Calculated properties

With DFT-r2SCAN, we obtain for an In atom (bonded to 6 O; 3.84 Å from the defect) at an O vacancy holding one H (charge -1; as H on metal; the missing O was bonded to 2 Ga and 1 Zn; nearest metals Ga at 1.5 Å, Ga at 1.5 Å, Zn at 2.0 Å, Zn at 3.8 Å and In at 3.8 Å) in amorphous InGaZnO4 (remark: such values missed their lab check, which had only other elements; a learned potential made the glass; metals trap two of the electrons, and in HSE06 such forms are almost never as stable as charge +1) a ¹¹⁵In quadrupolar coupling constant C_Q of 257 MHz and an EFG asymmetry parameter η of 0.88.
Calculations on polar orthorhombic (Pca21) Hf0.5Zr0.5O2 with La on 6.25% of the cation sites and Ta on 6.25% of the cation sites ((001) film at 0% biaxial strain, one quasi-random Hf14Zr14La2Ta2O64 cell, uniform polarization reversal through the tetragonal structure) with r²SCAN+rVV10 (remark: not checked against measurements; probably an upper bound) yield a polarization switching barrier of 43.3 meV per formula unit.
With DFT-PBEsol, we obtain for Sc-substituted wurtzite Zn0.67Mg0.33O (cation-site fraction 8.33%) with compensating cation vacancies (cation-site fraction 4.17%) (single-domain, fully relaxed Zn26Mg16Sc4O48 supercell, one special quasi-random structure) (remark: not checked against measurements) a piezoelectric tensor component e31 of -0.44 C/m², a piezoelectric tensor component e15 of -0.33 C/m² and an e31,f of -2.19 C/m².
Calculations on the Y_Zr-Ge_Zr complex in monoclinic ZrO2 in P21/c (charge 0, spin 1/2, about C1 symmetry, nucleus: O with 3 Zr at 2.05 to 2.17 Å, 2.74 Å from the atom with the most spin) with r²SCAN on HSE06 geometries (remark: a lower, rearranged state exists) yield a ¹⁷O C_Q of -0.49 MHz and a Voronoi spin population of the atom of 0.023 electrons.
With r²SCAN molecular dynamics, we obtain for one impact of a neutral 50 eV Ar atom on α-cristobalite SiO2(101) with 4.9 single silanols per nm², after adding 2.5 HF per nm² (incident along the normal, on a line that passes 1.30 Å from O 1.1 Å below the top and 0.26 Å from Si 2.1 Å below the top, slab at 0 K) (remark: one trajectory, not a mean) a maximum recoil energy of any O target atom of 8.47 eV, a maximum recoil energy of any H target atom of 0.49 eV and a maximum recoil energy of any F target atom of 0.92 eV.
Calculations on gaseous NbF5(SMe2) (name: (dimethyl sulfide)pentafluoroniobium) with G0W0@ωB97X-D3(BJ)//ωB97X-D3(BJ) (remark: not checked against measurements) yield an E_B of occupied level 19 (numbered from the HOMO, degenerate levels grouped) of 35.2 eV and an E_B of occupied level 20 (numbered from the HOMO, degenerate levels grouped) of 36.2 eV.
Calculations on dissolved Li in Mo3Si in Pm-3n (rich limits set by the pure elements or spontaneous vacancies, ignoring other compounds) with RPBE on r²SCAN geometries (remark: the same calculation in r2SCAN missed its lab check) yield an equilibrium activation energy for diffusion by the Mo vacancy mechanism, relative to its most stable site (Mo-rich limit) of 4.47 eV and a Q (V_Mo mechanism, equilibrium, Si-rich, from the most stable site) of 3.68 eV.
With PBEsol ΔSCF on r²SCAN+rVV10 geometries, we obtain for a C atom (bonded to 2 H, C and S) of intact adsorbed EtSH on fluorinated (001) surface of monoclinic HfO2 with a bridging F coverage of 7.6 nm⁻² (areal coverage of 0.95 per square nanometer) (remark: not checked against measurements; one of several forms of this termination; the surface is metastable, as it has a lower form) a CLS of C 1s relative to C bonded to 2 H, C and S in ethanethiol vapour of -0.41 eV.
With PBEsol ΔSCF on r²SCAN+rVV10 geometries, we obtain for a C atom (in C2H7Si; bonded to 3 H and Si; one of 2 alike) of reacted SiHMe3 (split into C2H7Si (on N and Si) and CH3 (on Si)) on bare β-Si3N4(0001) (coverage 0.67 per nm²) (remark: not checked against measurements; the surface is metastable, as it has a lower form; other products may be lower) a core-level C 1s binding-energy shift (relative to C bonded to 3 H and Si in gaseous SiHMe3) of -0.05 eV.
Calculations on the aqueous conversion of [La(C6H5O7)(OH)(H2O)5]⁻ (square antiprismatic, singlet, ligand bound by 2 carboxyl O, protonated at alcohol O) to [La(C6H5O7)(OH)(H2O)4]⁻ (dodecahedral, singlet, ligand bound by 1 alcohol OH and 2 carboxyl O, protonated at coordinated alcohol O) (balanced by liquid water; ligand, in any protonation state: citrate) with ωB97M-V/SMD//B3LYP-D4 with no outer waters (remark: not checked against measurements) yield a standard free energy change ΔG° at 25 °C of -6.8 kJ/mol.
Calculations on an Al atom (bonded to 4 O at 1.71 to 1.80 Å; 1.8 Å from the defect's centre; 1.8 Å into the amorphous Al2O3 from the interface) at an O vacancy (charge 0; at the interface) in a stack of Al2O3 on cation-terminated In0.5Ga0.5As(001) with HSE06 ΔSCF (remark: atoms' shifts narrowly missed their lab check; one small model of the interface; the alloy is an ordered stand-in; includes a wider rearrangement of the stack; its carriers may lie in a trap of the stack's own; atoms move off their sites; the frozen core made Al's shifts 12% off in test molecules) yield an Al 2p core-level shift with respect to the mean binding energy in the interior of a-Al2O3 without the defect of -0.16 eV.
Calculations on the N_O-N_O complex in sinoite (Si2N2O) (lowest-energy structure taken separately for each charge) with DD-r²SCAN (remark: not checked against measurements) yield a lowest principal elastic dipole moment at charge +2 and E_F = E_v (positive sign: defect expands the lattice) of 1.3 eV, a second-largest principal value of the elastic dipole tensor P_ij at q = +2 with the Fermi level at the valence band edge (positive sign for expansion) of 3.4 eV and a maximum principal elastic dipole, charge +2, E_F − E_VBM = 0 (positive for expansion) of 16.6 eV.
Calculations on Mo_Ga in monoclinic Ga2O3 (charge +1, spin 1, on the Ga site with 6 O at a mean 2.00 Å, about C1 symmetry, nucleus: Ga with 4 O at 1.82 to 1.87 Å, 3.4 Å from the atom with the most spin) with DFT-HSE06 yield a Voronoi spin population of the atom of 0.005 electrons, a local s-channel spin population (PAW-sphere projection) of 0.003 electrons, a p-projected spin magnetization within the atom's PAW sphere of 0.004 electrons and a N_d↑ − N_d↓ in the atom's PAW sphere of 0.001 electrons.
With DFT-r2SCAN, we obtain for an O atom (bonded to 2 In, 1 Ga and 1 Zn; 3.02 Å from the defect) at an O vacancy holding one H (charge -1; as H on metal; the missing O was bonded to 1 In, 1 Ga and 1 Zn; nearest metals Ga at 1.8 Å, Zn at 2.5 Å, In at 2.6 Å, Zn at 3.0 Å and In at 3.5 Å) in amorphous multicomponent oxide with In, Ga and Zn cations in a mole ratio of 4:2:3 (remark: such values missed their lab check; a learned potential made the glass; it may ionize in a larger cell; metals trap two of the electrons, and in HSE06 such forms are almost never as stable as charge +1) a ¹⁷O quadrupolar coupling constant C_Q of 2.79 MHz and an EFG asymmetry parameter η of 0.31.
Calculations on the etch step (*Ge)2(*GeH)Ge• + SF4(g) → (*Ge)2(*GeH)GeF + SF3(g) (the dangling bond taking F from SF4) on Ge(100)-(2×1), with one H on each dimer atom (1.28 nm² cell) with HSE06-D3(BJ)//r²SCAN+rVV10 (remark: not checked against measurements; a structure isn't fully relaxed) yield an energy of the separated products relative to the separated reactants of -0.72 eV.
Calculations on H/GaN(10-10) with 4.1 H atoms nm⁻² adsorbed on the originally clean surface (cell area 0.99 nm²) with r²SCAN+rVV10 (remark: from a provisional projection) yield a back-bond strength as mean ICOHP before modification, Ga–N bonds that stay intact at surface Ga bonding to 1 added H of -6.69 eV and a back-bond strength as mean ICOHP after modification, intact Ga–N bonds of surface Ga bonded to 1 added H of -5.20 eV.
Calculations on oxygen vacancy with incorporated nitrogen near the interface between amorphous Al2O3 and the amorphous In3GaZn2O8 beneath it (distance from interface 1 into the amorphous In3GaZn2O8: 2.6 Å) with TASK (remark: one site in one model; the glass itself may hold the carrier; the defect moves or rebonds away from this site; includes a wider rearrangement of the stack; the same calculation in HSE06 missed its lab check) yield an ε(+4/-1) − E_VBM, a-In3GaZn2O8 of 0.85 eV.
With LDA + Kubo-Greenwood on PBEsol geometries, we obtain for random substitution of ruthenium by nickel in RuAl in Pm-3m (Ru-site fraction 6%, overall site fraction 2.8/100, no phonons, direction-averaged) a residual electrical resistivity of 6.4 μΩ cm and a residual electrical resistivity normalized by defect concentration of 2.3 μΩ cm per % of sites.
With r²SCAN+rVV10, we obtain for a free-standing (010) film of 10 cation layers cut from θ (C2/m) Al2O3 (indexed on a 11.8 × 2.9 × 5.6 Å cell, with 3 HF taken up on each face per 64 Å² cell) (remark: not checked against measurements) a surface stress σ_s parallel to the 5.61 Å side of the cell (+ tensile, − compressive) of -1.11 N/m, a surface stress τ transverse to the 5.61 Å unit-cell edge (τ > 0 tensile) of -0.17 N/m and an absolute shear surface stress along the 5.61 Å lattice vector of 0.40 N/m.
With r²SCAN+rVV10, we obtain for one O atom on free-standing graphene with a trivacancy (remark: barely checked against measurements) an E_b (most stable site, vs. free atom, positive when bound) of 7.51 eV, an adsorption energy vs ½ O2 at the lowest-energy site of -4.71 eV and a deepest-site energy with respect to the adsorbed atom on the undefected layer of -5.72 eV.
With DFT-HSE06, we obtain for Pb_Zn in zinc-blende ZnS (lowest-energy structure taken separately for each charge) (remark: not checked against measurements) a transition level ε(+1/+2) measured from the VBM of 0.65 eV, a pressure coefficient of ε(+2/+1) − E_V of -3 meV/GPa and a shift per unit pressure of the (+2/+1) trap depth measured from the conduction band edge, E_C − E_T of 66 meV/GPa.
Calculations on a Si vacancy near the interface of HfO2/SiO2 on Si(110) (6.5 Å into the Si from interface 1, the upper (110) face of Si against SiO2, at a site bonded to 4 Si) with TASK (remark: one site in one model; shallow levels aren't counted; a nearby site is lower; a lower state of another sort isn't counted; a broken-symmetry spin state) yield a stable charge state at the Si VBM of 0.00 e and a stable charge q with the Fermi energy at the bottom of the Si conduction band of -2 e.
Calculations on Zr(C2H5)I3/D0_23-ZrAl3(110) (Al-terminated) with rev-vdW-DF2 yield a minimum bond length from adsorbed-species zirconium to surface aluminum of 2.91 angstrom, a shortest bond from adsorbate Zr to surface Zr of 3.02 angstrom, a minimum bond length from adsorbed-species carbon to surface aluminum of 2.20 angstrom, a minimum bond length from adsorbed-species iodine to surface aluminum of 2.75 angstrom, an intra-adsorbate Zr–C bond length of 2.49 angstrom and an intra-adsorbate Zr–H bond length of 2.16 angstrom.
With LC-ωPBE-D3(BJ)/SMD//B3LYP-D4, we obtain for the silicon nitride wet-etch step in which water, aided by H2SO4, cleaves the Si-N bond of the model cluster Si(OH)3-N(SiH3)2 in aqueous solution (with 3 extra water molecules treated explicitly, 1 mol L⁻¹ preassembled etchant, via an associative pathway) (remark: this method missed its lab check) a G(product complex) − G(separated reactants) at 25 °C of -12.9 kJ/mol.